DFT results

* reaction Al(CH3CH(CH2)CH3)2(iPr-amd)* → Al(CH3CH(CH2)CH3)(iPr-amd)* + CH3CH(CH2)CH3* on Al/Co-terminated CoAl(110), iPr-amd: N,N'-diisopropylacetamidinate: rev-vdW-DF2 (remark: this method missed its lab check; further bonds break past the saddle) forward activation barrier from the adsorbed reactant 0.08 eV, transition-state energy referenced to the vapor-phase reactant -1.41 eV
* Ru(0001) with one hcp-bound O atom per four top-layer Ru atoms (2×2 periodicity), surface Ru atom (bonded to 9 Ru, and to P of the adsorbate; 1.2 Å below the adsorbate-free surface's top heavy atom) beside intact adsorbed PH3, 0.99 nm⁻² coverage: r²SCAN ΔSCF on r²SCAN+rVV10 geometries (remark: its lab check passed, but had no case like this; at best metastable, as a reacted form is lower) Ru 3d5/2 binding energy (referenced to the Fermi level, calibrated to one measured line) 279.64 eV, binding energy offset of the ruthenium 3d5/2 photoemission peak from the substrate's own peak -0.36 eV, initial-state contribution to the Ru 3d5/2 core-level shift relative to the substrate peak -0.44 eV, ΔBE_final(Ru 3d5/2) vs. substrate peak 0.08 eV
* beta-Si3N4 [P63/m], Al on Si's site next to Si on N's site, charge +2, C1 symmetry, local vibrational mode: the 2nd highest of 3, mostly of atoms other than the defect's Al, in a phonon gap: RPBE at r²SCAN's lattice (remark: its lab check passed, but had no case like this) harmonic wavenumber 772 1/cm
* amorphous In-Ga-O with In:Ga = 1:1, In atom (bonded to 5 O; 2.97 Å from the defect) at interstitial H (charge -1; as a hydroxyl; nearest metals In at 2.7 Å, In at 2.7 Å, Ga at 2.9 Å, In at 3.0 Å and In at 3.0 Å): r²SCAN (remark: such values missed their lab check, which had only other elements; a learned potential made the glass; metals trap two of the electrons, and in HSE06 such forms are almost never as stable as charge +1) ¹¹⁵In NMR quadrupolar coupling parameter C_Q 289 MHz, asymmetry parameter η of the electric field gradient tensor 0.58